At the r2SCAN level, LaPd$_5$P (space group P4/mmm, No. 123) shows a resistivity times mean free path along worst axis of 24.7 ×10⁻¹⁶ Ω m². According to r2SCAN+rVV10 shifted to the HSE06 gap, InAlSe$_2$ (space group Cm, No. 8) has a calculated onset above band gap of 0.78 eV, an onset of direct absorption at 10 per μm of 2.10 eV, a direct absorption at 589 nm of 10 per μm and an efficiency of an ideal solar cell 0.5 μm thick by direct absorption of 13.0 %. According to r2SCAN + spin-orbit coupling, Li$_2$SeCl$_6$ (space group R$\bar{3}$, No. 148) has a valence spin splitting of 0.00 meV, a valence spin splitting coefficient α of 0.00 eV Å, a conduction spin splitting of 0.00 meV and a conduction spin splitting coefficient α of 0.00 eV Å. At the r2SCAN level, Gd3AsS5Cl2 (space group Cc) shows a calculated least direct gap of 2.49 eV. At the r2SCAN level, InAl$_2$SnS$_6$ (space group C2/c, No. 15) shows an elastic constant (C11) of 105 GPa, an elastic constant (C12) of 42.6 GPa, an elastic constant (C13) of 44.7 GPa, an elastic constant (C22) of 90.9 GPa, an elastic constant (C23) of 52.9 GPa and an elastic constant (C33) of 107 GPa. According to r2SCAN+U shifted to the HSE06 gap, AgUF$_6$ (space group P4$_2$/mcm, No. 132) has a refractive index at long wavelengths of 1.67, an electronic permittivity of 2.80, a refractive index at 589 nm of 1.71, a birefringence at long wavelengths of 0.036, a birefringence at 589 nm of 0.042 and a Abbe number of 20. At the r2SCAN level, ZrNiGa2 (space group Cmcm) shows a colour CIELAB (L*) of 76, a colour CIELAB (a*) of -1, a colour CIELAB (b*) of 3 and a colour CIELAB (C*) of 3. At the r2SCAN level, Ta8Pt (space group Fmmm) shows a volume of 17.6 Å³/atom. According to r2SCAN, LaRh2Bi2 (space group P21/m) has a volume of 23.7 Å³/atom. At the r2SCAN level, MgRh$_3$Al$_2$ (space group P$\bar{3}$m1, No. 164) shows an interband ε2 (3 eV) of 11 and an interband ε2 (5 eV) of 4.4. According to r2SCAN+rVV10, Tl₂CeAg₂S₄ (space group C2/m, No. 12) has a volume of 24.0 Å³/atom. At the r2SCAN+U level, Li$_2$MnCl$_5$ (space group Cm, No. 8) shows a volume of 23.4 Å³/atom. According to r2SCAN, Na2Yb2B2TeO10 (space group P21/c) has an elastic constant (C46) of 3.9 GPa. At the r2SCAN level, LaPdGa3 (space group I4mm) shows a mean Bader charge (La) of 1.53 e, a mean Bader charge (Pd) of -1.08 e and a mean Bader charge (Ga) of -0.15 e. At the r2SCAN+rVV10 level, MnPSe$_3$ (space group R$\bar{3}$, No. 148) shows a distance to the next valence band of its spin of 0.00 eV. According to r2SCAN+U, Cr2ZrSbO8 (space group Cmmm) (remark: metallic, and in good metals electrons carry most of the heat) has a bulk over shear modulus of 2.07, a longitudinal sound speed of 8.00 km/s, a transverse sound speed of 4.34 km/s, a mean sound speed of 4.84 km/s, a Debye temperature of 648 K and a minimum lattice thermal conductivity of 1.9 W/(m K). At the r2SCAN level, Sc4Pt2Ga (space group R-3m) shows a mean Bader charge (Sc) of 1.56 e, a mean Bader charge (Pt) of -2.66 e and a mean Bader charge (Ga) of -0.90 e. At the r2SCAN level, Ti$_8$TaNb$_6$ (space group R$\bar{3}$, No. 148) shows a states at the Fermi level of 1.21 per eV per atom. According to r2SCAN, CuCmOS (space group P4/nmm, No. 129) has a volume of 15.8 Å³/atom. At the r2SCAN level, In7Sn (space group Fm-3m) shows an interband ε2 (0.5 eV) of 170, an interband ε2 (0.75 eV) of 50, an interband ε2 (1 eV) of 29, an interband ε2 (1.25 eV) of 29, an interband ε2 (1.5 eV) of 34 and an interband ε2 (2 eV) of 16. According to r2SCAN+rVV10, Ca$_3$In$_2$As$_4$ (space group Pnnm, No. 58) has an elastic constant (C11) of 69.2 GPa, an elastic constant (C12) of 24.8 GPa, an elastic constant (C13) of 34.5 GPa, an elastic constant (C22) of 102 GPa, an elastic constant (C23) of 36.3 GPa and an elastic constant (C33) of 115 GPa. According to r2SCAN+rVV10 shifted to the HSE06 gap, K2SrBr4 (space group Pbam) has an onset of direct absorption at 1 per μm of 5.67 eV, a calculated onset above band gap of 0.09 eV, an onset of direct absorption at 10 per μm of 6.58 eV, a direct absorption at 589 nm of 0.00 per μm and an efficiency of an ideal solar cell 0.5 μm thick by direct absorption of 0.0 %. At the r2SCAN level, TaNbW2 (space group F-43m) shows an electrons per atom (filled shells, Ta 5d) of 4.0, a band centre from the Fermi level (filled shells, Ta 5d) of -2.02 eV, an electrons per atom (filled shells, Nb 4d) of 4.3, a band centre from the Fermi level (filled shells, Nb 4d) of -2.07 eV, an electrons per atom (filled shells, W 5d) of 4.9 and a band centre from the Fermi level (filled shells, W 5d) of -2.23 eV. According to r2SCAN, CdP$_4$ (space group P2$_1$/c, No. 14) has an electrons per atom (filled shells, Cd 4d) of 10, a band centre from the valence band top (filled shells, Cd 4d) of -9.04 eV, an electrons per atom (filled shells, P 3p) of 3.6 and a band centre from the valence band top (filled shells, P 3p) of -4.54 eV.